Computed values

[HSE06 hybrid DFT] BaSrTiSe4 (space group P21/m), neutral Ti vacancy, 28-atom cell, from the pure elements (remark: doubtful: it includes the strain energy of another functional's geometry): defect formation enthalpy ΔHf = 5.85 eV
[r2SCAN meta-GGA] Ti2TaNbAl12 (space group P4/mmm), Hg substituting for Al (next to 8 Al and 4 Nb), 8.33% Hg: a-axis length = 3.881 Å, lattice parameter c = 17.24 Å, doped-site bond distance d_avg, averaged over the 12 nearest neighbours = 2.879 Å, relative change in volume per atom = 3.480 %